crystal; symmetry; method; magnetic moment [μB per atom]
Pb2Cu2CoO2S2; I4/mmm, No. 139; DFT (PBEsol); 0.20